{"compound": "Ac2O2Te", "space_group": "I4/mmm, tetragonal", "method": "r2SCAN+rVV10", "CBM effective mass [m0]": 0.45}
{"compound": "CaCuZn", "space_group": "Pnma", "method": "PBEsol", "atomic volume [Å³/atom]": 18.9}
{"compound": "ordered Ga0.125Al0.875", "space_group": "P4/mmm, tetragonal", "method": "r2SCAN", "theoretical density [g/cc]": 3.36, "cohesive energy (E_coh) [eV per atom]": 3.48, "total density of states (TDOS) at E_F [per eV per atom]": 0.342}
{"compound": "AgTiF5", "space_group": "Immm, orthorhombic", "method": "r2SCAN", "theoretical density [g/cc]": 3.77, "formation energy with respect to competing phases [meV per atom]": 5, "cohesive energy (E_coh) [eV per atom]": 4.67}
{"compound": "Zn2Fe(PO4)2", "space_group": "P-3, trigonal", "method": "r2SCAN+U", "remark": "the magnetic order is undecided", "magnetization M [Bohr magnetons per atom]": 0.31}
{"compound": "Ba2H3Cl", "space_group": "P-3m1, trigonal", "method": "HSE06", "calculated E_gap [eV]": 2.99}
{"compound": "MgInSb", "space_group": "F-43m, cubic", "method": "r2SCAN", "atomic volume [Å³/atom]": 27.9}
{"compound": "Hg3GeF6", "space_group": "R-3, rhombohedral", "method": "rev-vdW-DF2", "atomic volume [Å³/atom]": 17.3}
{"compound": "LuScS2", "space_group": "I4_1/amd, tetragonal", "method": "r2SCAN", "theoretical density [g/cc]": 6.36, "formation energy with respect to competing phases [meV per atom]": 8, "cohesive energy (E_coh) [eV per atom]": 5.65, "total density of states (TDOS) at E_F [per eV per atom]": 0.47}
{"compound": "CaCuICl2", "space_group": "P-3m1", "method": "r2SCAN+rVV10", "separation ΔE between the top valence band and the next lower band at the hole band edge [eV]": 0.00, "smallest vertical gap to the next band up among states near the conduction band edge [eV]": 0.15, "closest approach in energy of the top valence band to the next lower band around the VBM [eV]": 0.00, "splitting between the spin-up and spin-down conduction band minima [eV]": 0.00, "absolute VBM offset between spin channels [eV]": 0.00}
{"compound": "Ca2MgN2", "space_group": "Pbcn, orthorhombic", "method": "G0W0@r2SCAN", "minimum direct G0W0 band gap (r2SCAN starting point) [eV]": 2.80, "difference between the direct and fundamental band gaps (G0W0 from r2SCAN) [eV]": 0.07}
{"compound": "ScNbB4", "space_group": "P6/mmm, hexagonal", "method": "r2SCAN, from the optical spectrum", "intraband plasma frequency [eV]": 4.40}